Calculated properties

Crystal	Symmetry	Case	experimental value	Theory	Remark	Result
15R-silicon carbide	-	+1.6% [11-20] uniaxial strain	unstrained SiC (15R, R3m): highest zone-centre phonon 965 cm⁻¹ (Raman)	revPBE0	without LO-TO splitting	top zone-centre optical mode 950 cm^-1
AgPt2	P-3m1, no. 164	-	-	HSE12	-	theoretical band-gap energy 0.00 eV
CaEu4Ba	P4/mmm, no. 123	-	-	SevenNet-l3i5 (machine-learned potential)	-	formation energy per atom 0.01 eV/atom
HgAt2	Cmc21, no. 36	-	-	HSE06+D3(BJ)	-	theoretical band-gap energy 2.01 eV
Ga3N2As	P3m1, no. 156	ε_biax = +2% in the (10-10) plane, all other strains zero	-	HSE06	-	theoretical band-gap energy 0.00 eV
AlWTaTi	F-43m, no. 216	-	-	r2SCAN	doubtful: the average over energy may be far from the value at the Fermi level itself, and can even change the other way	electronic density of states near the Fermi level (within about 0.2 eV) 0.313 states/eV per atom
AgRbH2I4	I222, no. 23	-	-	r2SCAN+D3(BJ)	-	CBM effective mass 0.34 m0
TlAuYLi	F-43m, no. 216	-	-	PBEsol	-	frequency of the lowest Γ-point optical mode (negative values denote imaginary frequencies) 102.0 cm^-1
CSi3	P2/m, no. 10	-	-	HSE06	-	theoretical band-gap energy 0.00 eV
AlCuNiHf	F-43m, no. 216	-	-	SCAN	-	formation energy per atom -0.58 eV/atom
InGaV2O8	C2/m	-	-	PBEsol+U	-	CBM effective mass 2.92 m0
MgCaPH	R-3m, no. 166	-	-	PBEsol	without LO-TO splitting	top zone-centre optical mode 1125 cm^-1
Nb3ZrC4	Pm-3m, no. 221	-	-	HSE06	-	formation energy per atom -0.76 eV/atom
NiMg5O6	C2/m, no. 12	-	-	HSE06	-	atomic volume 9.2 Å3/atom
WZn2MgAs4	I-42m, no. 121	-	-	MACE-MPA-0 (machine-learned potential)	-	frequency of the lowest Γ-point optical mode (negative values denote imaginary frequencies) 33.82 cm^-1
TiMg2Se4	Fd-3m, no. 227	under an applied pressure of 1.5 GPa	-	LDA	-	theoretical Eg (direct) 1.403 eV
La2Ba2O2S3	C2/m, no. 12	-	-	r2SCAN+D3(BJ)-ATM	-	CBM effective mass 0.77 m0
AlB4P5	R3m, no. 160	-	-	LDA	-	electronic density of states near the Fermi level (within about 0.2 eV) 0.087 states/eV per atom
InZn2PdBa	Imm2, no. 44	under an applied pressure of 2 GPa	-	HSE12s	-	electronic density of states near the Fermi level (within about 0.2 eV) 0.493 states/eV per atom
Sn2SrTe3	P-3m1, no. 164	-	-	PBEsol	-	CBM effective mass 0.16 m0
CuNi	I41/amd, no. 141	lattice fixed to that of AuCu	-	PBEsol	-	ωp ∥ c 4.358 eV; (ρλ)_avg over directions 9.148 10⁻¹⁶ Ω m²; product of resistivity and electron mean free path in the ab plane 9.017 10⁻¹⁶ Ω m²; ρλ product along [001] 9.423 10⁻¹⁶ Ω m²
SrMgAu2Si2	P-3m1	on the lattice of SrMgCu2Si2	-	HSE06	-	electronic density of states near the Fermi level (within about 0.2 eV) 0.296 states/eV per atom
BiCaF5	C2/c, no. 15	-	-	r2SCAN	-	ε∞ (isotropic average) 2.878; static refractive index n(0) averaged over directions 1.697
AlGa4InN6	P3m1, no. 156	-	-	LDA	-	formation energy per atom -0.82 eV/atom
Cd2RbBO3BrCl	R3, no. 146	-	-	SevenNet-l3i5 (machine-learned potential)	-	Hill shear modulus 8.27 GPa; VRH Young's modulus 21.83 GPa; maximum phonon frequency at Γ (simulation cell) 1175 cm^-1; alloy formation enthalpy from the R32 parent compounds RbCd2BO3Br2 and RbCd2BO3Cl2 -0.342 meV atom⁻¹; Poisson's ratio (Hill) 0.320; longitudinal wave velocity of the polycrystalline aggregate 3.127 km s⁻¹
MnBaSO	P21/m, no. 11	-	-	LDA+U	-	largest atomic spin magnetic moment 4.440 μB
ZnCaBaTe3	Cmcm, no. 63	-	-	r2SCAN	-	ε∞ (isotropic average) 6.392; static refractive index n(0) averaged over directions 2.528
VCoSi	P63mc	-	-	LDA+SOC	-	electronic density of states near the Fermi level (within about 0.2 eV) 0.325 states/eV per atom
Al2Ta4CN	P-3m1, no. 164	-	-	r2SCAN	-	formation energy per atom -0.68 eV/atom
Fe9Zn2Cd	Cmmm	-	-	PET-OMat-S (machine-learned potential)	-	atomic volume 11.5 Å3/atom
LaH2Br	R-3m, no. 166	under an applied pressure of 4.5 GPa	-	LDA	-	atomic volume 16.0 Å3/atom
Mg5HgS4Te2	R3, no. 146	-	-	HISS	-	K0 51 GPa